DFT results

At the DFT (PBE) level, Hf2Ge (I4/mcm) (-1% biaxial strain in the (001) plane) (remark: doubtful) shows a total energy per atom referenced to zero strain of 3.891 meV per atom.
According to SevenNet-l3i5 (machine-learned potential), Mg4Zn3O7 (Cm) (-1.5% uniaxial strain along [001]) has a total energy per atom referenced to zero strain of 1.680 meV per atom and a σ (uniaxial, tension positive) of -3.590 GPa.
At the CHGNet 0.3.0 (machine-learned potential) level, NiPdGeSi (Pmn2₁) (+1.6% biaxial strain in the (001) plane, other dimensions held) shows a total energy per atom referenced to zero strain of 6.260 meV per atom and a mean biaxial stress (tension positive) of 4.079 GPa.
At the DFT (PBEsol) level, rhombohedral antimony (R3̄m) (+1.5% biaxial strain in the (0001) plane) shows a total energy per atom referenced to zero strain of 4.027 meV per atom and a mean biaxial stress (tension positive) of 1.434 GPa.
According to rev-vdW-DF2, hexagonal GST-147 (+1.5% biaxial strain in the (0001) plane) has a total energy per atom referenced to zero strain of 2.874 meV per atom and a mean biaxial stress (tension positive) of 0.978 GPa.
According to r2SCAN meta-GGA, NaCl-type tin monoselenide (-1.5% uniaxial strain along [001]) has a total energy per atom referenced to zero strain of 2.721 meV per atom and a σ (uniaxial, tension positive) of -2.197 GPa.
According to Stillinger-Weber (force field), a 2D sheet of MoSeTe (+2.4% uniaxial strain in its plane, at right angles to a shortest lattice vector, other dimensions held) has a total energy per atom referenced to zero strain of 5.742 meV per atom and a 2D uniaxial stress σ (positive in tension) of 2.208 N/m.
According to MACE-MPA-0 (machine-learned potential), AlAg₅Sc₂ (R3̄m) (-2% uniaxial strain along [11-20]) has a total energy per atom referenced to zero strain of 0.519 meV per atom and a σ (uniaxial, tension positive) of -0.415 GPa.
According to DFT (PBEsol), SnTiSr₂O₆ (Fm3̄m) (+2% biaxial strain in the (001) plane) has a total energy per atom referenced to zero strain of 10.10 meV per atom and a mean biaxial stress (tension positive) of 6.432 GPa.
At the r2SCAN+D3(BJ) level, YSc2InN4 (I-4m2) (-0.75% biaxial strain in the (001) plane) shows a total energy per atom referenced to zero strain of 1.727 meV per atom and a mean biaxial stress (tension positive) of -3.026 GPa.
At the SevenNet-l3i5 (machine-learned potential) level, HZO (Pmmn) (+0.8% uniaxial strain along [100]) shows a total energy per atom referenced to zero strain of 0.439 meV per atom and a σ (uniaxial, tension positive) of 1.523 GPa.
At the MEAM (force field) level, NiCoFe (P3m1) (+1.5% biaxial strain in the (0001) plane) shows a total energy per atom referenced to zero strain of 5.244 meV per atom and a mean biaxial stress (tension positive) of 4.792 GPa.
According to MACE-MPA-0 (machine-learned potential), MoWGeSi₃ (Amm2) (+3% uniaxial strain along [100], other dimensions held) has a total energy per atom referenced to zero strain of 19.33 meV per atom and a σ (uniaxial, tension positive) of 14.20 GPa.
At the PET-OMat-S (machine-learned potential) level, Cr₃TaSi₄ (R3) (+1% uniaxial strain along [0001]) shows a total energy per atom referenced to zero strain of 1.141 meV per atom and a σ (uniaxial, tension positive) of 2.691 GPa.
According to CHGNet 0.3.0 (machine-learned potential), CoFeNbSi (F4̄3m) (-3% uniaxial strain along [110]) has a total energy per atom referenced to zero strain of -2.373 meV per atom and a σ (uniaxial, tension positive) of 0.730 GPa.
According to DFT (PBE), InHF₂ (P4/mmm) (+3% biaxial strain in the (001) plane, other dimensions held) has a total energy per atom referenced to zero strain of 19.01 meV per atom and a mean biaxial stress (tension positive) of 5.691 GPa.